LDA on r2SCAN+rVV10 geometries gives a free-standing (0001) film of 6 cation layers cut from wurtzite (P63mc) ZnO (2×2 cell, with 4 × (Cl⁻ added on the positive face and H⁺ added on the negative face) per 36 Å² cell) (remark: not checked against measurements; includes the effect of the field from its faces' net charge) a surface excess energy per unit area relative to the parent crystal and gaseous HCl at 0 K, averaged over both sides of 0.272 J m⁻² and a ΔE vs. bulk WZ (P63mc) + free HCl at 0 K of 51.2 meV per cation.